{"compound": "(100) Al2GaN2As surface", "space_group": "I-4m2, tetragonal", "system": "8.4 Å film", "method": "PBEsol", "workfunction [eV]": 3.7}
{"compound": "VBr3", "system": "ultrathin sheet", "method": "PBE", "workfunction [eV]": 5.6}
{"compound": "(110) MoTiSi4 surface", "space_group": "F222, orthorhombic", "system": "6.0 Å film", "method": "PBEsol", "workfunction [eV]": 4.1}
{"compound": "AuGe2", "system": "(311)-oriented slab, about 8 Å thick, with Sn for the outermost Ge", "method": "PBE", "workfunction [eV]": 4.2}
{"compound": "AlRh", "system": "(110)-oriented slab, about 8 Å thick", "method": "PBE", "workfunction [eV]": 4.8}
{"compound": "(110) ordered W0.2Mo0.8 surface", "space_group": "I4/m, tetragonal", "system": "4.9 Å film", "method": "RPBE", "workfunction [eV]": 3.3}
{"compound": "(100) CuAgZr4 surface", "space_group": "C2/m, monoclinic", "system": "17.1 Å film", "method": "r2SCAN", "workfunction [eV]": 3.8}
{"compound": "(100) Ti2Nb3HfC6 surface", "space_group": "C2/m, monoclinic", "system": "13.3 Å film", "method": "AM05", "workfunction [eV]": 3.7}
{"compound": "Sn2CdAu", "system": "(10-10)-oriented slab, about 12 Å thick (on the ordered crystal's own axes), with Sb for the outermost Sn", "method": "PW91", "workfunction [eV]": 4.5}
{"compound": "(0001) hcp Ru surface", "system": "10.7 Å film", "method": "r2SCAN", "workfunction [eV]": 4.9, "expt.": "work function = 5.52 eV (single crystal, (0001) face, photoemission)"}
{"compound": "(10-10) 4H-Cu surface", "space_group": "P63/mmc, hexagonal", "system": "6.7 Å film", "method": "rSCAN", "workfunction [eV]": 4.8, "expt.": "Cu (phase not stated): work function = 4.48 eV (approximate, surface state affects value, photoelectric threshold)"}
{"compound": "CuAuSn", "space_group": "I4/mmm", "system": "(001) surface, 12.8 Å film", "method": "PBEsol", "workfunction [eV]": 4.6}
{"compound": "(110) SnZnCu surface", "space_group": "Fmmm, orthorhombic", "system": "6.8 Å film", "method": "PBEsol", "workfunction [eV]": 3.8}
{"compound": "CoTe2", "space_group": "P-3m1", "system": "sheet, 1 layer", "method": "LDA", "workfunction [eV]": 5.1}
{"compound": "Ni2LaSi2", "system": "(100)-oriented slab, about 8 Å thick (on the ordered crystal's own axes), with Sr for the outermost La", "method": "PBEsol", "workfunction [eV]": 3.7}
{"compound": "(10-10) TiHf2C3 surface", "space_group": "P-3m1, trigonal", "system": "5.5 Å film", "method": "r2SCAN", "workfunction [eV]": 3.8}
{"compound": "(11-20) Si2CGe surface", "space_group": "R3m, rhombohedral", "system": "8.5 Å film", "method": "LDA", "workfunction [eV]": 4.7}
{"compound": "W3GeSi5", "space_group": "Fmm2", "system": "(100) surface, 4.6 Å film", "method": "PBEsol", "workfunction [eV]": 4.6}
{"compound": "(0001) GaP surface", "space_group": "R-3m, rhombohedral", "system": "12.6 Å film", "method": "PBEsol+D3+SOC", "workfunction [eV]": 4.5, "expt.": "GaP (F-43m): work function = 4.7 eV"}
{"compound": "(11-20) Fe2AsI surface", "space_group": "P-6m2, hexagonal", "system": "7.5 Å film", "method": "PBE", "workfunction [eV]": 4.2}
{"compound": "(001) Pb3Se2Te surface", "space_group": "Immm, orthorhombic", "system": "6.6 Å film", "method": "PBEsol", "workfunction [eV]": 4.2}
{"compound": "ReMoSe4", "space_group": "Cm, monoclinic", "system": "ultrathin sheet, 1 layer", "method": "LDA", "workfunction [eV]": 4.6}
{"compound": "β-MoSi2", "space_group": "P6222", "system": "(11-20) surface, 8.4 Å film", "method": "PBEsol", "workfunction [eV]": 4.4, "expt.": "MoSi2 (I4/mmm): work function = 4.5 eV"}
{"compound": "(100) Mo2WTa2 surface", "space_group": "C2/m, monoclinic", "system": "6.5 Å film", "method": "AM05", "workfunction [eV]": 3.6}